Calculated properties

Ba4Sr4Ca5 in I4/m, (100) surface, 14.8 Å film
functional: PET-OMAD-S (machine-learned potential)
surface energy: 0.31 J/m2

PdRu3Si3Zr2 in Amm2, no. 38, (110) surface, thickness t = 3.5 Å
functional: r²SCAN
surface energy: 2.27 J/m2

Ag4In in R-3m, (10-11) surface, 7.7 Å film
functional: mBEEF
remark: doubtful: it includes the strain energy of another functional's geometry
surface energy: 0.49 J/m2

Lu2Zr2O7 in C2/m, (110) surface, 5.4 Å film
functional: SevenNet-0 (machine-learned potential)
surface energy: 1.05 J/m2

AlHfNiPd in P-6m2, no. 187, (11-20) surface, thickness t = 10.4 Å
functional: LDA
remark: doubtful: it includes the strain energy of another functional's geometry
surface energy: 2.19 J/m2

MgCd4Te5 in R3m, (11-20) surface, 6.9 Å film
functional: MACE-MPA-0+D3(BJ) (machine-learned potential)
surface energy: 0.36 J/m2

GaAl4P4As in Imm2, (100) surface, 7.8 Å film
functional: TPSS
remark: doubtful: it includes the strain energy of another functional's geometry
surface energy: 0.84 J/m2

AlAs3In4N2 in R3m, no. 160, (11-20) surface, thickness t = 3.9 Å
functional: r²SCAN
surface energy: 0.36 J/m2